Simulation summary

Compound & Case & Theory & Remark & Bulk energy difference ΔE (equally strained parent crystal minus unstrained monoclinic P21/c) [meV per cation] \\
\hline
unsupported (101) nanosheet comprising 8 cationic layers of orthorhombic Pca21-ZrO2 & polar axis along c, under -1.5% biaxial strain, clean surfaces & LDA on r²SCAN+rVV10 geometries & not checked against measurements & 35.7 \\
free-standing (111) slab of nonpolar orthorhombic (Pbcn) Hf0.5Zr0.5O2 with 5 cation layers & layered order with alternate Hf and Zr planes, 4.9 × 5.7 × 5.2 Å reference cell for indices, -1.5% biaxial lattice strain, no surface passivation & LDA on r²SCAN+rVV10 geometries & not checked against measurements & 191.4 \\